Relaxed structures from a DFT study of the ligand transfer F* + SiCl3(CH3) → Cl* + SiFCl2(CH3), which hands Cl to a top Hf atom (originally bonded to 6 F) on amorphous HfF4

They can include metastable forms and reference structures, such as a clean host or a free molecule. Learned potentials proposed many of the starting structures, and made any amorphous part.

A slab (CCl3F84H3Hf21Si), relaxed in r2SCAN+rVV10 with the first 41 atoms held:
113
Lattice="11.8 0 0 0 11.8 0 0 0 27.5" pbc="T T F"
F 5.717 9.584 6
F 1.492 7.548 6.907
F 9.397 2.659 7.144
F 1.214 11.111 7.293
F 5.964 4.958 7.647
F 2.848 3.16 7.697
F 9.274 11.02 7.718
F 5.382 11.571 7.737
F 3.58 6.214 7.822
F 3.494 8.928 7.803
Hf 5.394 9.531 7.841
F 5.854 7.575 8.051
F 11.416 1.073 8.326
F 5.754 2.096 8.572
F 0.294 3.442 8.555
F 7.288 9.639 8.612
F 8.407 6.707 8.658
Hf 2.073 7.484 8.687
Hf 10.201 2.698 8.822
F 10.072 4.825 8.817
F 11.653 7.276 8.796
F 3.118 0.094 8.944
F 1.584 5.478 9.087
Hf 5.205 5.897 9.073
Hf 1.021 11.507 9.11
F 1.482 9.423 9.271
Hf 2.189 3.504 9.42
Hf 8.826 10.73 9.517
Hf 5.036 0.693 9.615
F 9.318 0.978 9.594
F 9.474 8.8 9.646
Hf 9.971 6.732 9.745
F 4.931 10.3 9.732
F 11.016 10.793 9.744
F 8.427 3.249 9.844
F 3.878 7.447 9.807
F 1.375 1.622 9.867
F 7.02 11.754 9.894
F 3.743 4.77 10.005
F 3.712 2.307 10.123
F 6.196 4.356 10.172
F 6.266 6.857 10.531
F 10.861 2.756 10.872
F 1.649 7.356 10.862
F 10.903 5.313 10.991
F 1.714 11.215 11.125
F 6.032 1.94 11.172
F 1.312 3.758 11.305
F 8.67 6.659 11.328
F 11.065 7.741 11.27
F 4.141 0.245 11.481
Hf 7.353 3.42 11.548
F 7.378 8.933 11.497
F 9.024 11.055 11.595
F 8.415 1.665 12.027
F 11.302 0.361 12.123
F 9.158 4.092 12.232
F 6.881 5.205 12.385
Hf 11.363 3.98 12.473
Hf 6.966 7.319 12.472
F 2.277 9.225 12.503
Hf 0.792 7.751 12.65
F 0.714 5.687 12.73
F 4.933 7.175 12.655
F 11.511 9.514 12.849
Hf 2.865 11.151 12.787
F 4.618 10.103 12.868
Hf 9.685 0.495 13.115
F 2.392 1.357 13.078
F 4.198 4.482 13.305
F 10.558 2.367 13.442
F 6.805 2.981 13.511
F 2.52 6.941 13.576
F 10.926 7.194 13.721
F 4.64 1.54 13.814
F 1.161 3.396 13.753
F 8.465 7.096 13.841
F 6.66 8.856 13.901
F 9.452 10.46 14.039
F 6.557 11.57 13.955
F 1.252 11.047 14.054
F 10.596 4.834 14.174
Hf 3.114 2.918 14.33
Hf 4.179 6.294 14.531
F 6.155 6.285 14.498
F 8.391 1.25 14.624
F 0.954 8.542 14.688
F 10.933 0.276 14.796
F 3.571 11.04 14.779
F 4.242 8.416 14.869
Hf 5.414 10.107 14.889
Hf 11.387 10.057 14.916
Hf 6.402 1.677 15.05
F 2.831 4.761 15.201
Hf 9.842 6.43 15.319
F 4.949 3.143 15.471
F 10.151 8.558 15.598
F 8.556 5.069 15.704
F 2.548 1.992 15.849
F 5.517 0.147 16.057
F 11.326 6.15 16.445
F 4.278 6.405 16.413
F 6.193 9.465 16.482
F 7.114 2.282 16.679
F 0.137 10.366 16.683
H 6.541 4.683 17.149
Cl 8.537 7.37 17.547
C 6.435 5.006 18.183
H 5.641 5.75 18.246
Cl 9.573 4.431 18.736
H 6.175 4.141 18.795
Si 8.009 5.71 18.767
Cl 7.856 6.542 20.612

A slab (CCl3F84H3Hf21Si), relaxed in r2SCAN+rVV10 with the first 41 atoms held:
113
Lattice="11.8 0 0 0 11.8 0 0 0 27.5" pbc="T T F"
F 5.717 9.584 6
F 1.492 7.548 6.907
F 9.397 2.659 7.144
F 1.214 11.111 7.293
F 5.964 4.958 7.647
F 2.848 3.16 7.697
F 9.274 11.02 7.718
F 5.382 11.571 7.737
F 3.58 6.214 7.822
F 3.494 8.928 7.803
Hf 5.394 9.531 7.841
F 5.854 7.575 8.051
F 11.416 1.073 8.326
F 5.754 2.096 8.572
F 0.294 3.442 8.555
F 7.288 9.639 8.612
F 8.407 6.707 8.658
Hf 2.073 7.484 8.687
Hf 10.201 2.698 8.822
F 10.072 4.825 8.817
F 11.653 7.276 8.796
F 3.118 0.094 8.944
F 1.584 5.478 9.087
Hf 5.205 5.897 9.073
Hf 1.021 11.507 9.11
F 1.482 9.423 9.271
Hf 2.189 3.504 9.42
Hf 8.826 10.73 9.517
Hf 5.036 0.693 9.615
F 9.318 0.978 9.594
F 9.474 8.8 9.646
Hf 9.971 6.732 9.745
F 4.931 10.3 9.732
F 11.016 10.793 9.744
F 8.427 3.249 9.844
F 3.878 7.447 9.807
F 1.375 1.622 9.867
F 7.02 11.754 9.894
F 3.743 4.77 10.005
F 3.712 2.307 10.123
F 6.196 4.356 10.172
F 6.244 6.868 10.549
F 10.846 2.769 10.88
F 1.642 7.346 10.864
F 10.893 5.324 10.991
F 1.745 11.198 11.124
F 6.017 1.926 11.159
F 1.277 3.81 11.298
F 8.674 6.632 11.321
F 11.063 7.749 11.272
F 4.178 0.216 11.471
F 7.419 8.933 11.496
Hf 7.331 3.405 11.551
F 9.028 11.055 11.595
F 8.395 1.656 12.026
F 11.29 0.413 12.117
F 9.125 4.092 12.213
F 6.85 5.175 12.413
Hf 7.017 7.302 12.442
Hf 11.316 3.996 12.486
F 2.327 9.213 12.496
Hf 0.804 7.765 12.654
F 0.621 5.716 12.813
F 5.065 7.015 12.849
F 11.593 9.569 12.818
Hf 2.92 11.132 12.784
F 2.356 1.358 12.94
F 4.677 10.061 12.863
Hf 9.678 0.498 13.12
F 4.033 4.367 13.283
F 10.482 2.399 13.468
F 6.711 2.901 13.49
F 2.534 6.894 13.524
F 1.077 3.359 13.744
F 10.847 7.356 13.712
F 4.546 1.324 13.816
F 8.378 6.794 13.862
F 6.725 8.737 13.94
F 9.51 10.448 14.024
F 1.286 11.116 14.016
F 6.582 11.46 13.98
F 10.459 4.915 14.14
Hf 3.032 2.809 14.29
F 8.346 1.227 14.618
Hf 4.081 6.163 14.666
F 1.007 8.56 14.662
F 10.936 0.31 14.791
F 3.546 10.847 14.789
F 5.945 5.749 14.871
F 4.295 8.295 14.891
Hf 5.422 9.986 14.913
Hf 11.463 10.104 14.904
Hf 6.327 1.555 15.011
F 2.758 4.609 15.259
F 4.846 2.983 15.423
Hf 9.901 6.565 15.378
F 10.267 8.644 15.691
F 2.419 1.83 15.764
F 5.461 0.029 16.042
F 11.493 6.324 16.358
Cl 9.218 4.172 16.525
F 3.878 6.444 16.52
F 8.465 7.012 16.541
F 6.211 9.38 16.507
F 0.298 10.467 16.628
F 6.971 2.163 16.669
H 6.542 6.035 17.601
H 6.019 4.334 17.659
C 6.58 5.111 18.177
Si 8.31 4.576 18.414
H 6.124 5.281 19.155
Cl 9.499 5.941 19.321
Cl 8.483 2.82 19.41

A slab (CCl3F84H3Hf21Si), relaxed in r2SCAN+rVV10 with the first 41 atoms held:
113
Lattice="11.8 0 0 0 11.8 0 0 0 27.5" pbc="T T F"
F 5.717 9.584 6
F 1.492 7.548 6.907
F 9.397 2.659 7.144
F 1.214 11.111 7.293
F 5.964 4.958 7.647
F 2.848 3.16 7.697
F 9.274 11.02 7.718
F 5.382 11.571 7.737
F 3.58 6.214 7.822
F 3.494 8.928 7.803
Hf 5.394 9.531 7.841
F 5.854 7.575 8.051
F 11.416 1.073 8.326
F 5.754 2.096 8.572
F 0.294 3.442 8.555
F 7.288 9.639 8.612
F 8.407 6.707 8.658
Hf 2.073 7.484 8.687
Hf 10.201 2.698 8.822
F 10.072 4.825 8.817
F 11.653 7.276 8.796
F 3.118 0.094 8.944
F 1.584 5.478 9.087
Hf 5.205 5.897 9.073
Hf 1.021 11.507 9.11
F 1.482 9.423 9.271
Hf 2.189 3.504 9.42
Hf 8.826 10.73 9.517
Hf 5.036 0.693 9.615
F 9.318 0.978 9.594
F 9.474 8.8 9.646
Hf 9.971 6.732 9.745
F 4.931 10.3 9.732
F 11.016 10.793 9.744
F 8.427 3.249 9.844
F 3.878 7.447 9.807
F 1.375 1.622 9.867
F 7.02 11.754 9.894
F 3.743 4.77 10.005
F 3.712 2.307 10.123
F 6.196 4.356 10.172
F 6.272 6.846 10.538
F 10.866 2.772 10.873
F 1.66 7.324 10.862
F 10.914 5.331 10.994
F 1.722 11.213 11.131
F 6.02 1.926 11.168
F 11.091 7.776 11.231
F 1.292 3.813 11.305
F 8.685 6.651 11.337
F 4.149 0.239 11.475
Hf 7.341 3.403 11.541
F 7.395 8.905 11.537
F 9.022 11.042 11.599
F 8.407 1.652 12.018
F 11.284 0.408 12.106
F 9.146 4.087 12.2
F 6.873 5.177 12.387
Hf 11.332 3.988 12.48
Hf 6.977 7.284 12.497
F 2.315 9.223 12.495
Hf 0.802 7.779 12.626
F 4.948 7.161 12.661
F 0.613 5.718 12.835
F 11.588 9.585 12.808
Hf 2.891 11.148 12.792
F 4.644 10.101 12.869
F 2.371 1.359 13.035
Hf 9.675 0.486 13.116
F 4.167 4.448 13.289
F 10.507 2.388 13.451
F 6.786 2.952 13.503
F 2.52 6.924 13.532
F 10.855 7.377 13.636
F 1.106 3.381 13.74
F 4.608 1.486 13.807
F 8.455 6.947 13.879
F 6.684 8.804 13.936
F 9.488 10.424 14.034
F 6.562 11.533 13.969
F 1.281 11.061 14.071
F 10.417 4.888 14.161
Hf 3.083 2.892 14.308
F 6.124 6.211 14.508
Hf 4.157 6.263 14.537
F 8.376 1.225 14.617
F 0.961 8.536 14.672
F 10.945 0.278 14.769
F 3.579 10.999 14.787
F 4.249 8.384 14.868
Hf 5.425 10.07 14.906
Hf 11.417 10.067 14.903
Hf 6.376 1.652 15.05
F 2.778 4.731 15.17
Hf 9.981 6.526 15.322
F 4.893 3.102 15.45
F 10.172 8.563 15.708
F 2.491 1.956 15.816
F 5.513 0.125 16.066
F 11.613 6.263 16.238
F 4.201 6.365 16.412
F 8.62 5.998 16.502
F 6.209 9.449 16.497
F 7.102 2.332 16.63
Cl 10.859 3.032 16.638
F 0.18 10.401 16.656
H 1.628 4.976 17.618
H 2.187 3.319 17.94
C 1.564 4.135 18.309
Si 11.628 3.572 18.47
Cl 10.433 5.041 19.225
H 1.939 4.45 19.284
Cl 11.491 1.938 19.677

A slab (CCl3F84H3Hf21Si), relaxed in r2SCAN+rVV10 with the first 41 atoms held:
113
Lattice="11.8 0 0 0 11.8 0 0 0 27.5" pbc="T T F"
F 5.717 9.584 6
F 1.492 7.548 6.907
F 9.397 2.659 7.144
F 1.214 11.111 7.293
F 5.964 4.958 7.647
F 2.848 3.16 7.697
F 9.274 11.02 7.718
F 5.382 11.571 7.737
F 3.58 6.214 7.822
F 3.494 8.928 7.803
Hf 5.394 9.531 7.841
F 5.854 7.575 8.051
F 11.416 1.073 8.326
F 5.754 2.096 8.572
F 0.294 3.442 8.555
F 7.288 9.639 8.612
F 8.407 6.707 8.658
Hf 2.073 7.484 8.687
Hf 10.201 2.698 8.822
F 10.072 4.825 8.817
F 11.653 7.276 8.796
F 3.118 0.094 8.944
F 1.584 5.478 9.087
Hf 5.205 5.897 9.073
Hf 1.021 11.507 9.11
F 1.482 9.423 9.271
Hf 2.189 3.504 9.42
Hf 8.826 10.73 9.517
Hf 5.036 0.693 9.615
F 9.318 0.978 9.594
F 9.474 8.8 9.646
Hf 9.971 6.732 9.745
F 4.931 10.3 9.732
F 11.016 10.793 9.744
F 8.427 3.249 9.844
F 3.878 7.447 9.807
F 1.375 1.622 9.867
F 7.02 11.754 9.894
F 3.743 4.77 10.005
F 3.712 2.307 10.123
F 6.196 4.356 10.172
F 6.272 6.857 10.523
F 10.859 2.757 10.874
F 1.652 7.367 10.861
F 10.893 5.309 10.991
F 1.711 11.214 11.126
F 6.031 1.935 11.162
F 1.31 3.755 11.304
F 8.667 6.658 11.326
F 11.063 7.733 11.28
F 4.14 0.249 11.477
F 7.374 8.935 11.487
Hf 7.351 3.415 11.553
F 9.023 11.061 11.597
F 8.417 1.668 12.027
F 11.294 0.369 12.133
F 9.156 4.093 12.249
F 6.881 5.2 12.386
Hf 11.366 3.982 12.472
Hf 6.957 7.319 12.461
F 2.291 9.23 12.504
F 4.916 7.173 12.62
F 0.719 5.694 12.708
Hf 0.801 7.759 12.651
F 11.513 9.514 12.848
Hf 2.866 11.161 12.784
F 4.632 10.12 12.863
Hf 9.679 0.503 13.126
F 2.391 1.374 13.055
F 4.212 4.471 13.296
F 10.56 2.377 13.451
F 6.763 2.943 13.494
F 2.517 6.934 13.587
F 10.951 7.195 13.746
F 1.165 3.404 13.752
F 8.478 7.101 13.827
F 4.616 1.478 13.853
F 6.665 8.864 13.882
F 9.456 10.467 14.038
F 1.237 11.084 14.024
F 6.58 11.561 13.975
F 10.632 4.866 14.18
Hf 3.116 2.908 14.33
F 6.174 6.343 14.444
Hf 4.193 6.278 14.506
F 8.388 1.278 14.636
F 0.98 8.569 14.679
F 10.922 0.29 14.809
F 3.532 10.972 14.78
F 4.246 8.389 14.862
Hf 5.403 10.095 14.876
Hf 11.4 10.075 14.915
Hf 6.396 1.652 15.075
F 2.837 4.756 15.19
Hf 9.821 6.438 15.306
F 4.955 3.131 15.461
F 10.193 8.572 15.593
F 2.533 1.987 15.844
Cl 8.378 4.648 15.932
F 5.466 0.092 16.035
F 4.362 6.343 16.386
F 11.229 6.258 16.536
F 6.18 9.406 16.465
F 0.181 10.389 16.673
F 7.015 2.071 16.79
F 8.447 7.383 16.816
H 5.685 7.686 18.152
H 6.232 6.011 18.326
Si 8.092 7.546 18.424
C 6.37 7.031 18.689
Cl 8.503 9.483 18.815
Cl 9.437 6.354 19.344
H 6.139 7.061 19.755

A slab (CCl3F84H3Hf21Si), relaxed in r2SCAN+rVV10 with the first 41 atoms held:
113
Lattice="11.8 0 0 0 11.8 0 0 0 27.5" pbc="T T F"
F 5.717 9.584 6
F 1.492 7.548 6.907
F 9.397 2.659 7.144
F 1.214 11.111 7.293
F 5.964 4.958 7.647
F 2.848 3.16 7.697
F 9.274 11.02 7.718
F 5.382 11.571 7.737
F 3.58 6.214 7.822
F 3.494 8.928 7.803
Hf 5.394 9.531 7.841
F 5.854 7.575 8.051
F 11.416 1.073 8.326
F 5.754 2.096 8.572
F 0.294 3.442 8.555
F 7.288 9.639 8.612
F 8.407 6.707 8.658
Hf 2.073 7.484 8.687
Hf 10.201 2.698 8.822
F 10.072 4.825 8.817
F 11.653 7.276 8.796
F 3.118 0.094 8.944
F 1.584 5.478 9.087
Hf 5.205 5.897 9.073
Hf 1.021 11.507 9.11
F 1.482 9.423 9.271
Hf 2.189 3.504 9.42
Hf 8.826 10.73 9.517
Hf 5.036 0.693 9.615
F 9.318 0.978 9.594
F 9.474 8.8 9.646
Hf 9.971 6.732 9.745
F 4.931 10.3 9.732
F 11.016 10.793 9.744
F 8.427 3.249 9.844
F 3.878 7.447 9.807
F 1.375 1.622 9.867
F 7.02 11.754 9.894
F 3.743 4.77 10.005
F 3.712 2.307 10.123
F 6.196 4.356 10.172
F 6.272 6.86 10.519
F 10.858 2.756 10.876
F 1.656 7.367 10.862
F 10.894 5.309 10.992
F 1.709 11.214 11.127
F 6.034 1.939 11.162
F 1.31 3.752 11.303
F 8.667 6.661 11.325
F 11.066 7.73 11.28
F 4.137 0.251 11.478
F 7.374 8.938 11.472
Hf 7.352 3.419 11.554
F 9.022 11.065 11.598
F 8.419 1.673 12.027
F 11.294 0.366 12.139
F 9.159 4.098 12.257
F 6.883 5.206 12.382
Hf 11.37 3.98 12.472
Hf 6.95 7.328 12.453
F 2.288 9.23 12.507
F 4.912 7.18 12.618
F 0.728 5.692 12.705
Hf 0.805 7.757 12.652
Hf 2.865 11.161 12.787
F 11.506 9.505 12.852
F 4.63 10.122 12.861
Hf 9.676 0.506 13.128
F 2.388 1.37 13.061
F 4.215 4.474 13.3
F 10.562 2.378 13.452
F 6.762 2.949 13.492
F 2.518 6.941 13.6
F 1.165 3.401 13.75
F 10.954 7.178 13.743
F 4.617 1.489 13.846
F 8.474 7.111 13.819
F 6.664 8.874 13.862
F 9.452 10.469 14.038
F 1.233 11.076 14.03
F 6.579 11.574 13.971
F 10.655 4.858 14.199
Hf 3.117 2.91 14.33
F 6.177 6.35 14.438
Hf 4.197 6.28 14.514
F 8.389 1.284 14.638
F 0.97 8.564 14.685
F 10.92 0.29 14.814
F 3.532 10.974 14.779
F 4.266 8.392 14.882
Hf 5.413 10.102 14.877
Hf 11.391 10.073 14.916
Hf 6.395 1.661 15.076
F 2.828 4.757 15.185
Hf 9.803 6.429 15.283
F 4.952 3.135 15.464
F 10.181 8.562 15.574
F 2.531 1.991 15.844
Cl 8.363 4.635 15.896
F 5.454 0.109 16.029
F 4.359 6.327 16.389
F 6.267 9.458 16.436
F 11.132 6.269 16.612
F 0.146 10.369 16.686
F 7.017 2.078 16.792
F 8.424 7.364 16.796
Si 8.224 7.585 18.423
Cl 8.736 9.517 18.713
Cl 6.279 7.252 18.78
H 9.071 5.383 18.969
H 10.372 6.591 19.003
C 9.33 6.402 19.264
H 9.211 6.494 20.344
